First-principles data

Calculations on Heusler HfPd<sub>2</sub>Sn(110) (thickness t = 4.6 Å) with r2SCAN+SOC yield a calculated E<sub>gap</sub> of 0.0 eV.
Calculations on HfCu<sub>2</sub>In(110) in Fm-3m, no. 225 (thickness t = 8.9 Å) with WC yield a calculated E<sub>gap</sub> of 0.0 eV.
Calculations on SnSiO4 in Cc with DFT-r2SCAN yield a calculated E<sub>gap</sub> of 3.7 eV.
Calculations on RbHS(11-20) in R3m, no. 160 (thickness t = 10.3 Å) with DFT-HSE06 yield a calculated E<sub>gap</sub> of 3.9 eV.
With DFT-HSE06, we obtain for Sr<sub>2</sub>PdO<sub>4</sub>(010) in Pbam, no. 55 (thickness t = 4.9 Å) a calculated E<sub>gap</sub> of 2.2 eV.
Calculations on VNi<sub>5</sub>(110) in C2/m, no. 12 (thickness t = 6.3 Å) with DFT-HSE06 yield a calculated E<sub>gap</sub> of 0.0 eV.
Calculations on a (10-10) surface slab of MgAl<sub>2</sub>B<sub>6</sub> (thickness ≈ 14 Å, indexed as {11-20} in the underlying hexagonal cell, In substituted for the outermost Al) with DFT-HSE06 yield a calculated E<sub>gap</sub> of 0.0 eV.
With evGW0@r2SCAN, we obtain for Sn<sub>2</sub>PtSe<sub>4</sub>S<sub>2</sub> in C2/m, no. 12 a calculated E<sub>gap</sub> of 1.5 eV.
With DFT-HSE06, we obtain for V<sub>2</sub>IrC(11-20) in R3m, no. 160 (thickness t = 8.5 Å) a calculated E<sub>gap</sub> of 0.0 eV.
Calculations on HfNbAg(100) in P4/nmm, no. 129 (thickness t = 8.5 Å) with DFT-HSE06 yield a calculated E<sub>gap</sub> of 0.0 eV.
With PBEsol+DMFT, we obtain for La<sub>2</sub>PtNiZn<sub>4</sub> in Amm2, no. 38 a calculated E<sub>gap</sub> of 0.0 eV.
Calculations on Zn<sub>2</sub>InSb<sub>2</sub>(11-20) in P-3m1, no. 164 (thickness t = 4.3 Å) with DFT-HSE06 yield a calculated E<sub>gap</sub> of 0.0 eV.